Q: What does r2SCAN give for GdIrSi3 in I4mm?
A: The sizes of spin moments (with spin-orbit coupling, Gd) is 7.02 μB.

Task: estimate the r²SCAN+rVV10 result for Rb2TlRuCl6 in I4/m, tetragonal.
Answer: sizes of spin moments (with spin-orbit coupling, Ru) 0.71 μB

Q: What does r2SCAN give for GdPaRh2 in P21/m, monoclinic?
A: The sizes of spin moments (with spin-orbit coupling, Gd) is 7.06 μB.

Task: estimate the r2SCAN result for HfMn6GaSn5 in P-6m2, hexagonal.
Answer: sizes of spin moments (with spin-orbit coupling, Mn) 3.47 μB

Task: estimate the r²SCAN+U result for CaTiTa(PO4)3 in R3c, rhombohedral.
Answer: sizes of spin moments (with spin-orbit coupling, Ti) 0.70 μB and sizes of spin moments (with spin-orbit coupling, Ta) 0.37 μB

Task: estimate the r2SCAN result for Sc2MnPtC in P4/mmm, tetragonal.
Answer: sizes of spin moments (with spin-orbit coupling, Mn) 2.87 μB

Task: estimate the r2SCAN result for Nb3RuPt2 in Pmma, orthorhombic.
Answer: sizes of spin moments (with spin-orbit coupling, Nb) 0.18 μB

Task: estimate the r²SCAN+U result for CsPuF5 in C2/c, monoclinic.
Answer: sizes of spin moments (with spin-orbit coupling, Pu) 3.30 μB and net spin moment (with spin-orbit coupling) 3.85 μB per formula unit